Computed values

According to r2SCAN+U, weberite-type AlNiNa2F7 has a Ni 3d orbital occupancy per atom of 8.1, an occupied Ni 3d band center relative to the valence band maximum of -1.56 eV, an Al 3p orbital occupancy per atom of 0.5, an occupied Al 3p band center relative to the valence band maximum of -4.57 eV, a F 2p orbital occupancy per atom of 5.7 and an occupied F 2p band center relative to the valence band maximum of -3.26 eV. According to DFT-r2SCAN, In3AuPd2Mg3 in P-62m has a Pd 4d projected DOS at the Fermi level (states/eV per Pd atom) of 0.12, an Au 5d projected DOS at the Fermi level (states/eV per Au atom) of 0.038, an In 5s projected DOS at the Fermi level (states/eV per In atom) of 0.054 and an In 5p projected DOS at the Fermi level (states/eV per In atom) of 0.37. At the r2SCAN+rVV10 level, lanthanum ditelluride (LaTe2) in Pma2 shows a total DOS at the Fermi energy calculated with SOC of 0.10 per eV per atom. According to DFT-r2SCAN, AgLa2C in Cmcm has an avg. Bader charge (La) of 1.42 e, an avg. Bader charge (Ag) of -0.89 e and an avg. Bader charge (C) of -1.95 e. At the r2SCAN+U+rVV10 level, TiIBr2 in Amm2 shows an I quadrupolar coupling constant C_Q (absolute value) of 413 MHz and an I NQR frequency ν_NQR (highest line) of 117 MHz. According to DFT-r2SCAN, ZnMnLa2As2O2 in P-4m2 has an electron effective mass in the ab plane of 0.48 m0 and an electron m* (∥ c) of 50 m0. At the DFT-r2SCAN level, In3Cr2Ti4C3 in C2/c shows a Ti 3d projected DOS at the Fermi level (states/eV per Ti atom) of 0.56, a Cr 3d projected DOS at the Fermi level (states/eV per Cr atom) of 0.81, an In 5s projected DOS at the Fermi level (states/eV per In atom) of 0.024, an In 5p projected DOS at the Fermi level (states/eV per In atom) of 0.14 and a C 2p projected DOS at the Fermi level (states/eV per C atom) of 0.079. At the DFT-r2SCAN level, Al2Mo3Si4 in C2 shows an elastic modulus c11 of 396 GPa, an elastic modulus c12 of 87.2 GPa, an elastic modulus c13 of 101 GPa, an elastic modulus c22 of 376 GPa, an elastic modulus c23 of 101 GPa and an elastic modulus c33 of 452 GPa.